DFT results

LAK with a full core hole on r2SCAN geometries gives an O atom (neighbours Ga at 1.81 Å (which has 4 O), Ga at 2.03 Å (6 O), Ga at 2.05 Å (5 O), Ga at 2.19 Å (5 O); 2.34 Å from the defect) at an O vacancy (charge +2; the missing O was bonded to 3 Ga; nearest metals Ga at 2.1 Å, Ga at 2.5 Å, Ga at 2.8 Å, Ga at 3.1 Å and Ga at 3.2 Å) in amorphous ternary oxide containing indium and gallium in a mole ratio of 1 to 5 (spectral broadening 1 eV, measured ZnO peak used as the energy calibration standard) (remark: not checked against measurements; a learned potential made the glass) a peak cross-section of the O K-edge absorption (1st of 2 peaks) of 1.05 Mb and a peak cross-section of the O K-edge absorption (2nd of 2 peaks) of 0.88 Mb. HSE06//r2SCAN+rVV10 predicts that hydroxylated monoclinic ZrO2 (001) slab, 7.5 bridging OH per nm², 7.5 OH per nm² replaced by Cl (in-plane supercell area: 1.07 nm2) has a shift of the vacuum level from the unmodified surface (against the potential deep in the slab) of 0.96 eV. RPBE on r2SCAN geometries predicts that an extra B atom in amorphous Ta2N (relaxed from the largest voids, mean over sites) (remark: not checked against measurements; a learned potential made the glass; an estimate, as the glass settled further at some sites) has a solution energy (against bulk B) of -0.34 eV. PBEsol on rescaled r2SCAN geometries predicts that interstitial F (F_i) in WC (tungsten monocarbide) (space group P-6m2, No. 187) (lowest-energy site, F coordinated by 3 W and 6 C, relative to gas-phase F2) (remark: not checked against measurements) has a solution energy (without zero-point energy) of 2.73 eV and a solution energy (with zero-point energy from r2SCAN) of 2.82 eV. r2SCAN+rVV10 on rev-vdW-DF2 geometries gives an ordered monolayer of the carboxylic acid C12H22O2 (R-COOH → RCOO* + ½ H2, R = undec-10-enyl) on (111) face of bare iridium (coverage 3.93 molecules nm⁻², 1 per surface cell) (remark: not checked against measurements) a work function of the uncoated surface of 5.63 eV. PBEsol ΔSCF on r2SCAN geometries gives a C–Zn defect pair (CO–ZnGa) in beta-gallium sesquioxide (space group C2/m, No. 12) (charge +3, on the O site with 3 Ga at 1.84 to 1.94 Å and the Ga site with 4 O at 1.84 to 1.87 Å, atom: Zn with 3 O at 1.89 to 2.33 Å and 2 Ga at 2.44 to 2.58 Å, part of the defect) (remark: such values missed their lab check, which had only other elements) a core-level Zn 2p binding-energy shift (relative to Zn on Ga's site at charge -1) of 2.55 eV. ωB97X-D3(BJ) predicts that the transition state of the gas-phase protolysis MoO2I2 + CH3CH(CH3)OH → MoO2(CH3CH(CH3)O)I + HI (S = 0 pathway) has a magnitude of the imaginary frequency of 783 cm-1 and a total Hirshfeld charge on the first reactant's atoms of -0.08 e. PBEsol gives the band of the B-O stretch of OH bonded to B and Hf (mixed with the Si-O stretch of O bonded to B and Si; one mode per cell) at the reacting site after the step B-O-H* + HfCl4 → B-O-HfCl3* + HCl (earlier: BCl3 binds at O-H and loses Cl as HCl, then H2O replaces the grafted group's Cl with OH, releasing HCl (twice)) on OH-terminated α-cristobalite SiO2(101) with 4.9 single Si-OH groups per nm² (slab model with a cell area of 1.6 nm²) (remark: not checked against measurements; the product may have lower forms) an infrared intensity (per cell, field normal to the surface) of 6.6 km/mol.